DFT results

crystal	symmetry	system	method	remark	result
SiO2 (amorphous, 4.1 surface OH per nm²)	-	C atom (in CH3In; bonded to 3 H and In) of the adsorbed product of the step O-H* + O-InMe2* → (O)2InMe* + CH4 (earlier: InMe3 binds at O-H and loses Me as CH4), coverage 0.69 × 10¹⁴ cm⁻²	r2SCAN ΔSCF on r2SCAN+rVV10 geometries	not checked against measurements; one small patch, and a learned potential made the glass; the surface is metastable, as it has a lower form; the product may have lower forms	ΔEB(C 1s) relative to gas-phase TMIn (C bound to 3 H and In) 1.14 eV; initial-state part of the C 1s shift (relative to C bonded to 3 H and In in gaseous InMe3) 1.75 eV; final-state (screening) part of the C 1s shift (relative to C bonded to 3 H and In in gaseous InMe3) -0.61 eV
ZrRuSi	P-62m	DFT-r2SCAN optimised crystal structure	LAK	-	ballistic conductance per unit area across the (0001) plane 0.824 ×10¹⁵ S/m²; ballistic conductance per unit area across the (10-10) plane 0.219 ×10¹⁵ S/m²; ballistic conductance per unit area across the (11-20) plane 0.217 ×10¹⁵ S/m²; ballistic conductance per unit area across the (10-11) plane 0.721 ×10¹⁵ S/m²